Calculated properties

We ran OFR2 on Ta₃SBr₇ [Cm] (-3% uniaxial strain along [010]) and found that its median ħω of optical transitions is 4.742 eV.
We ran GGA-PBEsol on HgZn₅S₅Se [P3m1] (-2.4% uniaxial strain along [0001]) and found that its median ħω of optical transitions is 5.640 eV, its strain energy per atom is 4.523 meV atom⁻¹ and its uniaxial stress σ (positive in tension) is -2.726 GPa.
We ran r2SCAN meta-GGA on 2H-YCuO₂ (-4.5% biaxial strain in the (0001) plane) and found that its median ħω of optical transitions is 6.956 eV, its strain energy per atom is 42.40 meV atom⁻¹ and its average in-plane normal stress (+ tensile, − compressive) is -10.19 GPa.
When Mg₂AsN₃ [Cmc2₁] (+2.25% shear strain between [100] and [001]) is calculated with HLE17, the median ħω of optical transitions is 8.588 eV.